DFT results

Compound; System; Method; Remark; Infrared intensity (per cell, field normal to the surface) [km/mol]
amorphous SiO2 with 4.1 OH per nm²; band of the symmetric C-H stretch of CH3 bonded to Si (2 modes per cell) at the reacting site before the step O-H* + O-SiMe2(NMe2)* → (O)2SiMe2* + HNMe2 (earlier: SiMe2(NMe2)2 binds at O-H and loses NMe2 as HNMe2), 1.5 nm² cell; r²SCAN+rVV10; "not checked against measurements; one small patch, and a learned potential made the glass"; 5.4
Si(001)-(2×1) surface terminated with hydrogen except at the reaction site; band of the wag of AsH2 bonded to Ge (one mode per cell) at the reacting site after the step AsH3(g) → AsH2* + H* (at the two atoms of one dimer (bare Ge and bare Ge)), in-plane cell area of 2.4 nm²; rev-vdW-DF2; "not checked against measurements; the product may have lower forms"; 6.4